Compound	Case	Method	Remark	Energy relative to the bulk monoclinic (P21/c) phase and free H2O at 0 K [meV per cation]
unsupported 6-cation-layer Hf0.5Zr0.5O2 (-111) slab cleaved from the monoclinic P21/c phase	alternating Hf/Zr layers, coverage of 2 H2O per 44 Å² surface cell on each side	LDA on r²SCAN+rVV10 geometries	not checked against measurements	26.3